First-principles data

cubic tungsten (W) (Pm-3n), C at an interstitial site, lowest-energy site, C coordinated by 5 W by r2SCAN meta-GGA → C LVM energy (lowest of 3 modes, fixed host) 43 meV, C vibrational energy ħω (middle of three modes, frozen host lattice) 68 meV, highest of the three localised-mode energies of carbon (frozen host) 112 meV